LDA run on Te2As2S (R-3m, rhombohedral), isolated sheet, 3-layer-thick film finished: IP = 4.92 eV
r2SCAN run on BaZrO3 (BZO) (I4/mcm, tetragonal), Re substitutional on Zr (Re_Zr), 1 in every 6 substituted finished: energy of substitution = 6.46 eV
PBEsol run on Au2IrSc (P4/mmm, tetragonal), neutral vacancy on the Au sublattice (V_Au), supercell size: 32 atoms finished: density of electronic states g(E) within roughly 0.4 eV on either side of the Fermi level = 0.238 states/eV per atom
PET-OMat-S (machine-learned potential) run on Ga4Ti2Ca (I4/mmm, tetragonal) finished: stiffness matrix element C44 = 47.98 GPa, Poisson's ratio (Voigt–Reuss–Hill average) = 0.220, polycrystalline longitudinal elastic wave velocity vl = 5.156 km/s, polycrystalline shear wave velocity = 3.088 km/s, Debye temperature from elastic wave velocities = 388.3 K